Calculated properties

DFT-PBE predicts that Ga2Al2SbAs3 in #8 has a ρ of 4.445 g/cc, a mean nearest-neighbour distance of 2.511 Å, a cell parameter a of 13.74 Å, a unit cell dimension b of 4.150 Å, a unit cell dimension c of 7.185 Å and a conventional-cell β of 100.2 °.

DFT (r2SCAN) predicts that chalcopyrite CdGeAs2 in #122 has a ρ of 5.493 g/cc, a mean nearest-neighbour distance of 2.498 Å, a cell parameter a of 5.985 Å, a unit cell dimension c of 11.31 Å and a mean interatomic distance between germanium and its 4 nearest neighbouring atoms of 2.447 Å. In experiments on it, the density is 5.6 g/cm³ (chalcopyrite, 298 K, crystalline) and a = 5.943, c = 11.217 Å (chalcopyrite, 298 K).

DFT-PBE gives ZrMoTi6S16 in #71 a ρ of 3.404 g/cc, a mean nearest-neighbour distance of 2.381 Å, a cell parameter a of 8.378 Å, a unit cell dimension b of 8.418 Å, a unit cell dimension c of 13.66 Å and a mean interatomic distance between zirconium and its 6 nearest neighbouring atoms of 2.524 Å.

DFT (LDA) gives TiW3Fe8 in #156 a ρ of 12.66 g/cc, a mean nearest-neighbour distance of 2.392 Å, a cell parameter a of 4.603 Å, a unit cell dimension c of 7.478 Å and a mean interatomic distance between tungsten and its 16 nearest neighbouring atoms of 2.721 Å.

DFT (LDA) gives CsK3Cl4 in #229 a ρ of 3.097 g/cc, a mean nearest-neighbour distance of 3.244 Å, a cell parameter a of 7.491 Å, a mean interatomic distance between cesium and its 8 nearest neighbouring atoms of 3.244 Å and a mean interatomic distance between potassium and its 8 nearest neighbouring atoms of 3.244 Å.

DFT (r2SCAN) predicts that LaY5Nb2O14 in #12 has a ρ of 5.619 g/cc, a mean nearest-neighbour distance of 2.093 Å, a cell parameter a of 7.374 Å, a unit cell dimension b of 10.58 Å, a unit cell dimension c of 7.526 Å and a conventional-cell β of 90.05 °.

DFT-PBEsol gives LiMg7 in #229 a ρ of 1.679 g/cc, a mean nearest-neighbour distance of 3.052 Å, a cell parameter a of 7.049 Å, a mean interatomic distance between lithium and its 8 nearest neighbouring atoms of 3.052 Å and a mean interatomic distance between magnesium and its 8 nearest neighbouring atoms of 3.052 Å.

DFT (LDA) predicts that Ca2ZnWO6 in #14 has a ρ of 6.283 g/cc, a mean nearest-neighbour distance of 2.003 Å, a cell parameter a of 5.332 Å, a unit cell dimension b of 5.548 Å, a unit cell dimension c of 9.246 Å and a conventional-cell β of 124.7 °.